Simulation summary

[scalar-relativistic ωB97M-V] neutral Zn atom interacting with a neutral Hg atom in vacuum, lowest electronic state found, spin-unrestricted (remark: unlike r2SCAN's): net number of unpaired spins at a separation of 1.3 Å = 0.00
[r2SCAN-D4//ωB97X-D3(BJ)] the gas-phase dissociative ionization e⁻ + Si(O)MeCl → SiMeCl + O⁺ + 2 e⁻ (remark: not checked against measurements): minimum energy thermochemically required for the reaction at 0 K = 19.99 eV
[PBE0-D3(BJ)] gas-phase reaction MoO(NEt2)4 → MoO(NEt2)3 + NEt2: Mo-N bond distance to the departing ligand in the reactant complex = 2.033 angstrom, total Mayer-Wiberg bond order to the leaving ligand = 0.83, relaxed bond force constant k_relaxed for the bond that dissociates = 248 N/m, atoms-in-molecules (AIM) charge on the leaving ligand in the reactant = -0.38 e, vertical bond dissociation energy, electronic energy only = 258 kJ mol⁻¹
[PBEsol on rescaled r2SCAN geometries] cubic Cu [Fm3̄m, #225], freestanding 1.07 nm (100) film, 6 atomic layers, with 7.8 F atoms/nm² adsorbed in an ordered layer on the top face: density of states at the Fermi energy per conductor atom = 0.219 states/(eV atom)
[harmonic transition-state theory on r2SCAN+rVV10//rev-vdW-DF2] the reaction SiH3Br* → SiH3* + Br* on Si-terminated Mo3Si(110) (remark: the same calculation in rev-vdW-DF2 missed its lab check on barriers; it probably has a faster way to split): lg(k_fwd/s⁻¹) at 200 °C = 11.2, lg(k_fwd/s⁻¹) at 300 °C = 11.4, lg(k_fwd/s⁻¹) at 400 °C = 11.6, log10 kb (s⁻¹ per site, unit coverages) at 300 °C = 10.3, common logarithm of the reaction probability per molecule striking the surface from the gas at 300 °C = 0.0
[ωB97X-D3(BJ)] gaseous Ge(NMe2)⁻, triplet, anion of: (dimethylamido)germanium (remark: a ground state's spin is unsure): ZPE = 2.187 eV
[ωB97M-V//ωB97X-D3(BJ)] the gas-phase ion-pair formation e⁻ + RuH(PF3)3 → Ru(PF3)3⁺ + H⁻ + e⁻ (remark: not checked against measurements): minimum energy thermochemically required for the reaction at 0 K = 9.33 eV
[r2SCAN+rVV10] bare Pt(111), reaction MoO2Cl2 → MoOCl2* + O* (dissociative adsorption), 1.07 nm² cell (remark: not checked against measurements; its electronic state is in doubt; other bonds change too): reaction energy relative to the separated reactants = -0.86 eV
[r2SCAN+rVV10] free-standing (100)-cut membrane of rutile-structured SnO₂ (P42/mnm) comprising 6 cationic layers, 2×1 cell, with 2 HCl taken up on each face per 30 Å² cell (remark: not checked against measurements; sensitive to the arrangement of H): unsigned vacuum potential jump ΔV_vac between opposite faces = 0.00 eV, ΔIP vs. bare film (bulk VBM reference, mean of both surfaces) = -0.02 eV
[transition-state theory on r2SCAN+rVV10] Al₂SiO₅ glass, reaction Si-O + NH3 → Si-NH2 + H-O of one molecule with one Si-O bond, at one 1.61 Å bond picked for a low transition state, with the attacked Si bonded to 4 O, and the leaving O to 1 Si and 1 Al at an angle of 122° to the bond (remark: not checked against measurements; a learned potential made the glass; other bonds change too; may be several orders of magnitude too high; the search is unsure in glasses with a metal; rough, as the saddle's unstable mode wasn't resolved; the attacked bond doesn't fully break; no tunnelling or back reaction): log₁₀ k_eff (effective rate per bond in s⁻¹, equilibrium with 1 bar gas, 25 °C) = -7.4
[HSE06] N_O defect in a-In-Ga-O (In/Ga = 1/1), at an O site originally bonded to Ga at 1.88 Å, Ga at 1.90 Å, In at 2.18 Å (remark: a learned potential made the glass; not checked against measurements, and a related check on crystals missed; a single hole may be bound too weakly; one site in one model; may include the glass's own relaxation): (+1/0) charge transition level below the CBM = 0.21 eV, (0/−1) charge transition level below the CBM = 1.10 eV, (+1/0) charge transition level above the VBM = 2.38 eV, (0/−1) charge transition level above the VBM = 1.49 eV
[LC-ωPBE-D3(BJ)/SMD//B3LYP-D4 with no outer waters] the aqueous equilibrium [Pb(H2O)6]²⁺ + H2PO4⁻ ⇌ [Pb(H2PO4)(H2O)4]⁺ + 2 H2O, ligand, in any protonation state: phosphate (remark: the same calculation in ωB97M-V/SMD missed its lab check; the method's mean absolute error on like measurements is 8.8 log units): lg K for complex formation at 25 °C = 6.3
[r²SCAN] amorphous oxide with a metal composition of In:Ga:Zn = 5:1:6, Zn atom (bonded to 4 O; 3.90 Å from the defect) at interstitial H (charge -1; as H on metal; nearest metals Zn at 1.7 Å, In at 2.0 Å, In at 2.8 Å, In at 3.0 Å and Zn at 3.1 Å) (remark: such values missed their lab check; a learned potential made the glass; usually not the lowest form at this charge): ⁶⁷Zn quadrupole coupling constant (C_Q) = 9.4 MHz, ηQ = 0.72
[r2SCAN-D4/SMD//B3LYP-D4 with no outer waters and a literature proton hydration energy] aqueous half-reaction [MoO3Cl]⁻ + H2O + e⁻ ⇌ [MoO2Cl(OH)2]²⁻ (remark: the same calculation in ωB97M-V/SMD missed its lab check; the method's mean absolute error on like measurements is 0.26 V): standard half-cell reduction potential versus SHE = -1.24 V
[r2SCAN+rVV10//rev-vdW-DF2] surface decomposition of SiH₃Br* to SiH₂Br* + H* on the Si termination of Mo₅Si₃(110) (remark: the same calculation in rev-vdW-DF2 missed its lab check; the barrier may be too low, as DFT didn't follow the whole path; it probably has a faster way to split): activation energy from the adsorbed reactant = 0.00 eV, energy of the activated complex relative to the reactant in the gas phase = -1.47 eV
[rev-vdW-DF2] inward hopping of F at the Si termination of tetragonal MoSi₂(112), 1.2 F atoms/nm², from its most stable site up to 2.15 Å deep to that 2.15 to 4.3 Å deep (remark: not checked against measurements; a host atom moved far off its site): overall classical barrier height (ZPE excluded) = 2.87 eV, barrier zero-point correction ΔZPE = -0.01 eV, rate prefactor ν at 300 °C = 6.4e+12 s⁻¹